| crystal | case | theory | remark | result |
|---|---|---|---|---|
| hydroxylated m-ZrO2(-111) surface (4.5 bridging OH/nm²) | reaction O-[C4H12NSi]* + Zr(NMe2)4 → O-Zr(NMe2)3* + [C4H12NSi]NMe2* (Zr(NMe2)4 = tetrakis(dimethylamido)zirconium) at a full inhibitor layer of bis(dimethylamino)dimethylsilane (bound by SiMe2(NMe2)2 + H* → SiC4H12N* + C2H7N; 2.3 per nm²), less one molecule per cell,, 1.33 nm² surface unit cell, gas-phase pressure of 10 Pa | transition-state theory on HSE06-D3(BJ)//r²SCAN+rVV10 | not checked against measurements; an unconfirmed saddle; with estimated vibrations | log10 of the rate constant from the adsorbed state in s⁻¹ at 250 °C -27.4 |
| non-crystalline InGaZnO4 formed by cooling at 270 kelvin per picosecond | O atom (neighbours Ga at 1.84 Å (which has 4 O), Zn at 2.00 Å (4 O), In at 2.11 Å (5 O)), pristine structure from quench run 1, 1 eV line broadening, absolute energy scale set by the measured peak of ZnO | r²SCAN with half a core hole | not checked against measurements; a learned potential made the glass | cross section at the 1st of 3 maxima in the O K-edge NEXAFS spectrum 1.03 Mb; oxygen K-edge photoabsorption cross section at peak 2 of 3 1.08 Mb; oxygen K-edge X-ray absorption cross section at peak 3 of 3 0.60 Mb |